Computed values

We ran HSE06 on Zn3SeTe2 [P-4m2] and found that its calculated min. direct gap is 1.991 eV.

We ran r2SCAN on MgLu2SiO6 [I4/m] and found that its calculated min. direct gap is 4.565 eV.